Within GGA-PBEsol, TaMoW<sub>2</sub>Co<sub>8</sub> intermetallic (P3m1) (remark: without LO-TO splitting) is found to have a highest zone-center phonon frequency of 415 cm-1.

RaAgSH (P4/nmm) was studied in PET-MAD-S 1.6 (machine-learned potential) (remark: without LO-TO splitting), where its highest zone-center phonon frequency equals 880 cm-1.

Within GGA-PBEsol, Mg<sub>2</sub>Pt<sub>9</sub>Ir intermetallic (P4/mmm) (remark: without LO-TO splitting) is found to have a highest zone-center phonon frequency of 294 cm-1.

the lead mercury selenide PbHgSe<sub>2</sub> (Pnma) was studied in PET-OMAD-S (machine-learned potential) (remark: without LO-TO splitting), where its highest zone-center phonon frequency equals 193 cm-1.